Within r2SCAN, calcium magnesium nitride (space group P-3m1) is found to have an electronic permittivity of 5.16, an ionic permittivity of 10.5, a refractive index of 2.27, a birefringence of 0.094, a reflectance below the gap of 0.151 and an electronic polarisability of 9.06 Å³ per formula unit.
Within r2SCAN+rVV10, Ca₄As₂Te (space group Fd-3m) (at 600 K) is found to have a lattice thermal conductivity of 1.6 W/(m K), an isotopically pure lattice thermal conductivity of 1.6 W/(m K), a lattice thermal conductivity in 100 nm grains of 1.3 W/(m K), a lattice thermal diffusivity of 1.4 mm²/s, an isochoric heat capacity of 1.18 MJ/(m³ K) and a heat capacity weighted anharmonic linewidth percent of frequency of 3.0.
lithium tartrate (space group C222₁) was studied in r2SCAN, where its refractive indices for light polarised (along a) equals 1.595, its refractive indices for light polarised (along b) equals 1.520 and its refractive indices for light polarised (along c) equals 1.499.
CB electrons in sodium strontium arsenide NaSrAs (space group P-62m) was studied in r2SCAN with spin–orbit coupling, where its highest power factor over relaxation time (with a coefficient of at least 100 microvolt per K, 300 K) equals 1.5 ×10¹⁰ W/(m K² s), its highest power factor over relaxation time (with a coefficient of at least 100 microvolt per K, 600 K) equals 7.9 ×10¹⁰ W/(m K² s) and its highest power factor over relaxation time (with a coefficient of at least 100 microvolt per K, 900 K) equals 23 ×10¹⁰ W/(m K² s).
CdSeO3 (space group Pnma) (at 300 K) was studied in r2SCAN, where its frequency below which heat is carried in 100 nm grains (50%) equals 67 cm-1 and its frequency below which heat is carried in 100 nm grains (90%) equals 168 cm-1.
Within r2SCAN, monoclinic dysprosium oxide (space group C2/m) is found to have a mean on site force constant (Dy) of 255 N/m and a mean on site force constant (O) of 170 N/m.
CB electrons in NASICON-type AgSn₂P₃O₁₂ was studied in HSE06 with spin–orbit coupling, where its Seebeck coefficient at 900 K (doping 1e+18 per cm³) equals -523 μV/K, its Seebeck coefficient at 900 K (doping 1e+19 per cm³) equals -327 μV/K and its Seebeck coefficient at 900 K (doping 1e+20 per cm³) equals -147 μV/K.
LaSrSbTe (space group R3m) was studied in r2SCAN+rVV10 and r2SCAN, where its strongest infrared line equals 124 cm-1, its strongest infrared line's intensity equals 659 km/mol, its total infrared intensity equals 1029 km/mol and its highest polar longitudinal frequency equals 169 cm-1.
Within r2SCAN with spin–orbit coupling, CB electrons in barium zinc bismuth phosphide Ba₂ZnBiP (space group P2₁/m) (remark: The undoped crystal's own electrons and holes change the coefficient by 10 μV/K or more up to 10¹⁹ per cm³ at 600 K and up to 10²⁰ at 900 K, and the second set's often at heavier doping and lower temperature too. Those values, of which some even have their sign reversed, hang on the gap, and on giving electrons and holes the same relaxation time. r2SCAN usually makes a gap too narrow. HSE06 gives these bands a gap of 0.64 eV) is found to have a Seebeck coefficient at 300 K (doping 1e+18 per cm³) of -579 μV/K, a Seebeck coefficient at 300 K (doping 1e+19 per cm³) of -382 μV/K, a Seebeck coefficient at 300 K (doping 1e+20 per cm³) of -195 μV/K and a Seebeck coefficient at 300 K (doping 1e+21 per cm³) of -54 μV/K.
Within r2SCAN, KGaCr2O8 (space group C2/m) is found to have an energy above hull of 0.0 meV/atom, a cohesive energy of 4.75 eV/atom and a density of 3.19 g/cm³.
Within r2SCAN, the dysprosium copper germanide Dy₃Cu₄Ge₄ (space group Immm) is found to have a phonon-limited resistivity at 300 K of 21.0 μΩ cm.
Within r2SCAN with spin–orbit coupling, CB electrons in tin niobate (space group R3) (remark: The electrons are so heavy that they may hop rather than move in bands, which the calculation assumes) is found to have a Seebeck coefficient at 600 K (doping 1e+18 per cm³) of -752 μV/K, a Seebeck coefficient at 600 K (doping 1e+19 per cm³) of -554 μV/K, a Seebeck coefficient at 600 K (doping 1e+20 per cm³) of -354 μV/K and a Seebeck coefficient at 600 K (doping 1e+21 per cm³) of -143 μV/K.
Within r2SCAN, BaPdP₂O₈ (space group R-3) is found to have a highest phonon frequency of 1122 cm-1, a highest longitudinal phonon frequency at gamma of 1122 cm-1, a mean phonon frequency of 471 cm-1, a Debye temperature of the mean phonon frequency of 903 K, a widest phonon gap of 266 cm-1 and a zero point energy of 87.6 meV/atom.
Ba(OH)₂·H₂O (space group Pmc2₁) was studied in r2SCAN and r2SCAN+rVV10, where its static permittivity equals 7.9.
Within r2SCAN, spinel Cr₄InAgS₈ (at 300 K) is found to have a cubic forces at classical thermal displacements percent of harmonic of 16, a four phonon percent of heat carrying phonons scattering of 7 and a tunnelling percent of conductivity of 3.
the yttrium copper selenide YCuSe₂ (space group P3m1) (at 300 K) was studied in r2SCAN, where its cubic forces at classical thermal displacements percent of harmonic equals 22, its four phonon percent of heat carrying phonons scattering equals 10 and its tunnelling percent of conductivity equals 4.